DFT results

Mg4Pt2PdZn [R-3m, No. 166] by PBEsol → lowest q = 0 optical phonon frequency ν_opt (minus sign if imaginary) 65.31 cm-1
InMn2Rh3 [P4/mmm, No. 123], [001] axis strained uniaxially by -0.8% by EV93 → DOS near E_F (about ±0.2 eV) 0.642 states/eV per atom, degree of spin polarisation around E_F 70.88 %, largest on-site spin moment 3.537 μB
Fe5Co2Ni [R3m, No. 160], under biaxial strain of +3.6% in the (0001) plane by HSE06 → net magnetization 2.48 Bohr magnetons per atom
CaTiO3 [I4/m] by r2SCAN (remark: doubtful) → hole conductivity effective mass (directional harmonic mean) 3.184 m0
Mg2Hg2S3Se [R-3m] by MS0 → volume per atom 20.0 A^3/atom
AuCu2AsSe4 [P-42m] by PET-OMAD-S (machine-learned potential) → elastic constant C44 23.45 GPa, VRH Poisson's ratio 0.333, longitudinal sound velocity v_l (polycrystalline) 3.329 km s⁻¹, isotropic aggregate V_S 1.667 km s⁻¹, Θ_D (elastic) 206.7 K
Pt4CuAl5 [P4/mmm, No. 123] by r2SCAN → Im(ñ) at 193 nm 1.722
Ag4SeF2 [P21/m, No. 11] by r2SCAN → volume per atom 17.5 A^3/atom
Hf4O4TeS3 [I4mm, No. 107], I4mm atomic arrangement with 43% mixed pairs by vdW-DF3-opt2 (remark: doubtful: it includes the strain energy of another functional's geometry) → energy measured from that of the I4mm ordering with an unlike-pair fraction of 57% 0.009 meV atom⁻¹
PbRu2S6 [P-31m, No. 162] by PBEsol → volume per atom 18.3 A^3/atom
PbHgSeTe [P2/m, No. 10] by PBEsol → formation energy from the elements -0.22 eV/atom
MoPtAl [Cmmm] by HSE06 → DOS near E_F (about ±0.2 eV) 0.261 states/eV per atom